Calculated properties

HSE06 predicts that substitutional Te on the As site at the TiN(001)/In₀.₅Ga₀.₅As(001) interface (1.44×10¹⁴/cm²) (remark: the Fermi level reaches a band edge; an idealized interface; the same calculation in r2SCAN failed its lab check on Si and Ge) has a Schottky barrier height for electrons, φBn of 0.00 eV and a p-type SBH of 0.63 eV. r²SCAN with HSE06 band edges gives the La₃S₄/3C-SiC(110) interface (remark: this method failed its lab check) an n-type Schottky barrier of 0.70 eV and a p-type Schottky barrier of 1.52 eV.